First-principles data

1. V₆CuO₁₅ (space group P1): r2SCAN+U, at 300 K with vibrations vibrationally corrected r²SCAN+U equilibrium volume at 300 K 12.01 Å³ per atom